Simulation summary

B6P2AsSb3 in P3m1, No. 156 (under biaxial strain of -2.4% in the (10-10) plane) was studied in HISS, where its calculated minimum direct band gap equals 1.328 eV, its elastic strain energy equals 20.59 meV per atom and its average in-plane stress (σ_xx + σ_yy)/2 (tensile > 0) equals -9.863 GPa. TiMnRhGe in F-43m, No. 216 (under biaxial strain of +1.6% in the (001) plane) was studied in HSE, where its calculated minimum direct band gap equals 1.369 eV, its elastic strain energy equals 8.728 meV per atom and its average in-plane stress (σ_xx + σ_yy)/2 (tensile > 0) equals 6.571 GPa.